Computed values

We ran r²SCAN+rVV10 on W2MoNbS8 in P3m1 (at 4 GPa) and found that its electronic density of states near the Fermi level (within about 0.4 eV) is 0.181 states/eV per atom. When Sc in Fm3̄m, #225 is calculated with MACE-MPA-0 (machine-learned potential), the elastic-constant Debye temperature T_D is 334.6 K. Experiment gives Sc (P63/mmc) a Debye temperature of 359 K. When Lu2SbBi in R-3m is calculated with DFT-PBE, the electronic density of states near the Fermi level (within about 0.2 eV) is 0.153 states/eV per atom and the Fermi velocity averaged over the Fermi surface is 7.730 10⁵ m/s. We ran DFT-PBEsol on PbSi₃CGe₃ in Pmm2, #25 and found that its density is 5.544 g/cm³, its average distance from each atom to its closest neighbor is 2.222 Å, its unit cell dimension a is 3.615 Å, its b is 7.997 Å, its lattice constant c is 5.401 Å and its average nearest-neighbor distance at the 4-coordinate Pb site is 2.713 Å.